First-principles data

Task: estimate the GGA-PBEsol result for orthorhombic Sc2MnCuGa4 intermetallic in Amm2.
Answer: cell volume per atom 15.8 A^3/atom

Q: What does r2SCAN meta-GGA give for orthorhombic magnesium silver fluoride Mg2AgF5 in Cmcm?
A: The cell volume per atom is 12.4 A^3/atom.